Br1 Cl1 H6 K4 Pd2 in No. 44 by DFT-PBEsol -> E_form -0.62 eV per atom
α-RhBi2(010) surface, 13.6 Å thin film by EV93 -> DOS near E_F (about ±0.2 eV) 0.473 states/eV per atom
Ag1 Au1 Pt2 Sc4(11-20) surface in No. 166, 7.0 Å thin film by r2SCAN+SOC -> work function Φ 3.62 eV
MgCdZn4O6 in Pm, Li substituting for Mg, 1 in 4 by PET-OMat-S+D3(BJ) (machine-learned potential) -> ΔE_sub 2.36 eV
Co1 Hf1 In1 Ir1 in No. 216 by DFT-PBEsol -> a-axis length 6.333 Å
Ca1 Ge2 Ni1 Si1(100) surface in No. 107, 4.2 Å thin film by DFT-r2SCAN -> work function Φ 4.22 eV
HfTiTa2Se8 in P-1 by rev-vdW-DF2 -> E_form -1.01 eV per atom
ordered Ba0.75Sr0.25Au in No. 229, V_Sr^0, vs. pure elements, 32 atoms/cell by DFT-PBEsol -> formation energy 1.57 eV
ErAu4 in I4/m by DFT-r2SCAN -> total magnetic moment per atom 0.58 μB/atom
C2 La2 O1(010) surface in No. 15, 6.4 Å thin film by HSE12s -> DOS near E_F (about ±0.2 eV) 0.413 states/eV per atom
Y3TaPt12 in P4/mmm, neutral Pt-on-Y antisite (site 2 of 2), 32-atom cell by DFT-r2SCAN -> mean outward NN displacement Δr around the defect -0.041 Å, max. displacement of host atoms 0.124 Å
Ag1 S2(001) surface in No. 205, 15.3 Å thin film by DFT-PBEsol -> DOS near E_F (about ±0.2 eV) 0.469 states/eV per atom